{"formula": "an O vacancy with added S near the interface of amorphous HfO2 on amorphous In2O3", "case": "0.6 Å into the amorphous In2O3 from interface 1", "xc": "DFT-HSE06", "remark": "one site in one model; shallow levels aren't counted; the passivant doesn't stay bonded at the defect; includes a wider rearrangement of the stack; a more oxidized form may be more stable", "stable charge with the Fermi level at the VBM of amorphous In2O3 [e]": 6}